crystal, system, method, remark, result
the reaction CH3I* → CH3* + I* on Mo(111), -, RPBE//rev-vdW-DF2, not checked against measurements, ΔE_rxn (species adsorbed separately) -1.98 eV
the reaction cyclo[C(CHCH2)CCCHCH]* + O* → cyclo[C(CHCH)CCCHCH]* + OH* on Ru(10-15), -, rev-vdW-DF2, not checked against measurements, ΔE_rxn (species adsorbed separately) 0.18 eV
H-terminated Si(110) (one H per top-layer Si atom), "reaction PCl3 → PCl2* + Cl* (opening one of the surface's Si-Si bonds), 1.25 nm² periodic slab model", r2SCAN+rVV10, not checked against measurements, "ΔE, separated reactants → adsorbed products, annealed surface 0.18 eV"
dissociation of adsorbed Al(N(CH₃)₂)2Cl into adsorbed Al(N(CH₃)₂)2 and Cl on Al-terminated RuAl(100), -, r2SCAN+rVV10//rev-vdW-DF2, this method puts whole depositions too far uphill, ΔE_rxn (species adsorbed separately) 0.76 eV
reaction CH₃C(O)O* + O* → CH₂C(O)O* + OH* on the Rh(211) surface, -, r2SCAN+rVV10//rev-vdW-DF2, not checked against measurements; the slab's lower magnetic state isn't used, ΔE_rxn (species adsorbed separately) 0.03 eV
clean Ir(111), "etch step HBr(g) → Br (on 3 Ir) + H (on 1 Ir) (HBr breaking its H-Br bond), in-plane supercell area: 1.02 nm2", RPBE//r2SCAN+rVV10, not checked against measurements, reaction energy with the separated reactants as the zero of energy -0.87 eV
a-Ta₂O₅ (4.7 OH/nm²), "reaction [C4H9S]* + MoCl5 → Cl* + [C4H9S]MoCl4 at a full inhibitor layer of butanethiol (bound by BuSH + OH* → C4H9S* + H2O; 3.1 per nm²), 1.27 nm² periodic slab model", r2SCAN+rVV10, not checked against measurements; one patch of a glass that a learned potential made; other bonds change too; the separated products may be too high; the slab has a lower form, ΔE_rxn (separated reactants → separated products) -0.49 eV
"otherwise H-covered GaN(0001), with one In atom in the nearest like top site that isn't bonded to the site", "reaction NH2* + H* → NH3(g) (recombinative desorption) at two neighbouring top atoms (Ga-NH2 and Ga-H), H on three top atoms in four, 1.05 nm² cell", RPBE//r2SCAN+rVV10, not checked against measurements, "energy change of reaction, final state = separated products 1.83 eV; reaction energy, final state = products on the surface before desorption 0.73 eV; E_des of the gaseous product 1.10 eV"
the reaction COH* → CO* + H* on Si-terminated C49-TiSi2(021) (axes a < c < b), -, rev-vdW-DF2, not checked against measurements, ΔE_rxn (species adsorbed separately) -0.68 eV
a-Si₃N₄ with 4.3 NH₂/nm² and 4.3 NH/nm², "reaction N-H* + Ru(tmm)(CO)3 → N-Ru(CO)3(tmm·H)* (Ru(tmm)(CO)3 = tricarbonyl(trimethylenemethane)ruthenium) at a full inhibitor layer of benzoic acid (bound by PhCOOH + NH2* → C7H5O2* + NH3; 4.3 per nm²), less one molecule per cell,, 1.16 nm² periodic slab model", ωB97M-V//r2SCAN+rVV10, not checked against measurements; its edge-sharing tetrahedra may be unusually reactive; one patch of a glass that a learned potential made; the slab has a lower form, "reaction energy to the adsorbed products, relative to the separated reactants 1.35 eV"
clean W(110), "reaction Mo(CO)6 → Mo(CO)6* (between the inhibitors) at a full inhibitor layer of bis(dimethylamino)dimethylsilane (bound by SiMe2(NMe2)2 → SiC4H12N* + C2H6N*; 1.3 per nm²), 1.48 nm² periodic slab model", optB88-vdW//r2SCAN+rVV10, "not checked against measurements; the inhibitors move aside, over an unknown barrier", "reaction energy to the adsorbed products, relative to the separated reactants -2.39 eV"
the reaction Mo(Cp)* → Mo* + (Cp)* on Si-terminated tetragonal MoSi2(112), -, optB88-vdW//rev-vdW-DF2, this method puts whole depositions too far uphill; the surface itself rearranges, ΔE_rxn (species adsorbed separately) 2.18 eV
amorphous SiO2 with 4.1 OH per nm², "reaction O-H* + Ru(tmm)(CO)3 → O-Ru(CO)3(tmm·H)* (Ru(tmm)(CO)3 = tricarbonyl(trimethylenemethane)ruthenium), 1.45 nm² cell", r2SCAN+rVV10, not checked against measurements; one patch of a glass that a learned potential made; the reference surface relaxed to a lower form; the slab has a lower form, "reaction energy to the adsorbed products, relative to the separated reactants -1.12 eV"
reaction Al(hfac)Cl2* → AlCl2* + hfac* on Al-terminated θ-CuAl2(001), hfac: hexafluoroacetylacetonate, rev-vdW-DF2, this method puts whole depositions too far uphill; the surface itself rearranges, ΔE_rxn (species adsorbed separately) -0.08 eV
"stepped 4H-SiC(0001) surface with bilayer steps, H-terminated except at the reaction site", "reaction CH3* + H* → CH4(g) (recombinative desorption) at an atom of a step's edge and the lower terrace's nearest (C-CH3 and Si-H), 2.62 nm² simulation cell", r2SCAN+rVV10, "not checked against measurements; a state with two lone dangling bonds may have a lower, spin-polarized form", "energy change of reaction, final state = separated products 2.42 eV; reaction energy, final state = products on the surface before desorption 2.27 eV; E_des of the gaseous product 0.15 eV"
clean Cu(111), "reaction [C2H3O2]* + AlMe2(OiPr) → Me* + [C2H3O2]AlMe(OiPr)* (AlMe2(OiPr) = isopropoxodimethylaluminium) at a full inhibitor layer of acetic acid (bound by AcOH → C2H3O2* + ½ H2; 6.7 per nm²), 1.48 nm² periodic slab model", r2SCAN+rVV10, not checked against measurements; a chelated product may be lower, "reaction energy to the adsorbed products, relative to the separated reactants -1.98 eV"
the reaction Mo(HF)(NH)F2* → Mo(NH)F2* + HF* on Mo/N-terminated β-Mo2N(001), -, RPBE//rev-vdW-DF2, this method puts whole depositions too far uphill, ΔE_rxn (species adsorbed separately) -0.51 eV
amorphous HfO2 with 6.7 OH per nm², "reaction [C6H5S]* + Hf(NMe2)4 → NMe2* + [C6H5S]Hf(NMe2)3 (Hf(NMe2)4 = tetrakis(dimethylamido)hafnium) at a full inhibitor layer of benzenethiol (bound by PhSH + OH* → C6H5S* + H2O; 4.2 per nm²), 1.19 nm² cell", ωB97M-V//r2SCAN+rVV10, not checked against measurements; one patch of a glass that a learned potential made, "reaction energy to the adsorbed products, relative to the separated reactants -0.74 eV; ΔE_rxn (separated reactants → separated products) 0.13 eV"
the reaction Ta(N(CH3)2)3* → Ta(N(CH3)2)2* + N(CH3)2* on Al-terminated Al3Ta(110), -, rev-vdW-DF2, this method puts whole depositions too far uphill, ΔE_rxn (species adsorbed separately) -0.16 eV
splitting of chemisorbed Ni(CH₂CHCH₂) into a nickel adatom and adsorbed CH₂CHCH₂ on NiSi(111) with a mixed nickel/silicon termination, -, rev-vdW-DF2, this method puts whole depositions too far uphill, ΔE_rxn (species adsorbed separately) -0.61 eV